First-principles data

Q: What does r2SCAN give for the (103) surface of NdOs2Si2 (space group I4/mmm) (ending in Os over Si)?
A: The γ$_{surf}$ is 1.94 J/m².

Task: estimate the r2SCAN result for a (11-1)-oriented β-hafnium molybdate surface (terminated by 2 O, with O beneath).
Answer: γ$_{surf}$ 0.64 J/m²

Q: What does r2SCAN give for a (001)-oriented Pd$_2$Be surface (space group I4/mmm) (Pd-terminated, with Be beneath)?
A: The γ$_{surf}$ is 1.63 J/m².

Q: What does r2SCAN give for a (111)-oriented Co$_2$TiGa surface (space group Fm-3m) (terminated by a half-occupied layer of Ti, with Co beneath)?
A: The γ$_{surf}$ is 2.80 J/m².

Task: estimate the r2SCAN result for the (001) surface of X2-Er2SiO5 (space group C2/c) (ending in Er over O, O, O, Er and 2 O).
Answer: γ$_{surf}$ 1.46 J/m²

Task: estimate the r2SCAN result for a (001)-oriented Nb$_2$P$_4$O$_{15}$ surface (space group P2$_1$) (O-terminated, with O, O, O and Nb beneath).
Answer: γ$_{surf}$ 1.03 J/m²

Q: What does r2SCAN give for a (001)-oriented Cs$_2$Li$_3$GaO$_4$ surface (space group Ibam) (terminated by a half-occupied layer of Cs, with 2 O beneath)?
A: The γ$_{surf}$ is 0.27 J/m².

Task: estimate the r2SCAN result for the (010) surface of CdP2 (space group Pna21) (ending in P over Cd).
Answer: γ$_{surf}$ 0.87 J/m²

Q: What does r2SCAN give for the (001) surface of UFe2Si2 (space group I4/mmm) (ending in half a plane of U over Si)?
A: The γ$_{surf}$ is 1.95 J/m².

Q: What does r2SCAN give for a (0001)-oriented NiFe$_5$O$_8$ surface (space group R-3m) (terminated by a half-occupied layer of Ni, with Fe beneath)?
A: The γ$_{surf}$ is 1.49 J/m².

Q: What does r2SCAN give for the (10-11) surface of barium arsenate (Ba$_3$(AsO$_4$)$_2$) (space group R-3m) (terminated by a half-occupied layer of Ba, with Ba and O beneath)?
A: The γ$_{surf}$ is 0.70 J/m².

Q: What does r2SCAN give for a (10-14)-oriented YZnPO surface (space group R-3m) (ZnO-terminated, with P beneath)?
A: The γ$_{surf}$ is 0.68 J/m².

Q: What does r2SCAN+rVV10 give for a (100)-oriented anti-Th3P4-type La$_4$Bi$_3$ surface (terminated by a half-occupied layer of Bi, with 2 La beneath)?
A: The γ$_{surf}$ is 0.97 J/m².

Q: What does r2SCAN+U give for a (31-1)-oriented Y$_2$MgMnO$_6$ surface (space group C2/m) (terminated by 2 O, with O beneath)?
A: The γ$_{surf}$ is 1.37 J/m².

Q: What does r2SCAN give for a (10-1)-oriented CaMg$_5$Se$_6$ surface (space group C2/m) (Se-terminated, with CaMg$_5$Se$_4$ beneath)?
A: The γ$_{surf}$ is 0.40 J/m².

Q: What does r2SCAN give for a (130)-oriented Zr$_3$ZnO surface (space group Cmcm) (Zn-terminated, with Zr beneath)?
A: The γ$_{surf}$ is 1.63 J/m².